DFT results

[r²SCAN+rVV10] TmBi2O4Cl [P4/mmm], (001) slab (remark: 4f levels left out): E_vac − E_VBM = 6.83 eV